MoNb2Ti(110) surface (Fm-3m), 9.1 Å film by HISS → calculated Eg 0.00 eV
Y8Sb3PTe4 (R-3m), neutral antimony-on-yttrium antisite defect (Sb_{Y}) (next to 3 Sb and 3 Te), 32-atom cell by r2SCAN → avg. 1NN radial relaxation around the defect (+ outward, − inward) 0.118 Å, maximum host-atom displacement Δr_max 0.433 Å
MnCa2I6, cobalt substitutional on manganese (Co_{Mn}) in a sheet, 1 in 4 by r2SCAN → total spin magnetic moment of the cell 18 Bohr magnetons, largest atomic spin magnetic moment 4.666 Bohr magnetons
V2Ta3C5 (R-3m), neutral tantalum vacancy (Vac_{Ta}) (site 1 of 2), 40-atom cell, from the pure elements by PET-OMat-S (machine-learned potential) → E_form 3.81 eV
In4Bi3 (R-3), neutral C interstitial, 28-atom cell by HSEsol → density of states N(E) averaged over approximately EF ± 0.4 eV 0.399 states/eV per atom
Al3V2 (P4132) by PBEsol (remark: without LO-TO splitting) → maximum zone-center phonon frequency (no LO-TO splitting) 373 1/cm
SbP (P-1), neutral Sb vacancy, 36-atom cell, P-rich by r2SCAN+D3(BJ) (remark: doubtful: the cells may differ in a second way, such as a distortion that only some of them made, so their differences needn't come from the stated change) → E_form 0.74 eV
Cu3TlSe2(110) surface (C2/m), 11.1 Å film by LDA (remark: doubtful: it includes the strain energy of another functional's geometry) → surface energy per unit area 0.62 J m-2
Ag9ZnIn2 (P4/mmm), Cd substituting for In, 1 in 4 by r2SCAN+rVV10 → density of states N(E) averaged over approximately EF ± 0.4 eV 0.281 states/eV per atom
ordered NaNbSe1.5S0.5(11-20) surface (P3m1), 5.2 Å film by r2SCAN → E_vac − E_VBM 4.32 eV
CsCeS2 (R-3m), As substituting for S, 1 in 14 by PBEsol → lattice parameter a 4.195 Å, c 23.87 Å, average bond length at the dopant site (3 nearest neighbors) 2.863 Å, change in cell volume per atom 0.986 %
hexagonal gallium monotelluride, manganese substitutional on gallium (Mn_{Ga}), 1 in 16 by r2SCAN+rVV10 → total spin magnetic moment of the cell 4.04 Bohr magnetons, largest atomic spin magnetic moment 4.178 Bohr magnetons